Simulation summary

According to HSE06 hybrid DFT, Ba2Cu2TeSF2 (P4mm) has an electronic permittivity of 5.15, a refractive index of 2.27, a birefringence of 0.342, a reflectance below the gap of 0.151 and an electronic polarisability of 23.3 Å³ per formula unit.
According to r2SCAN+U and HSE06, monoclinic CoGeO3 has an electronic permittivity of 3.67, an ionic permittivity of 5.02, a refractive index of 1.92, a birefringence of 0.053, a reflectance below the gap of 0.099 and an electronic polarisability of 6.23 Å³ per formula unit.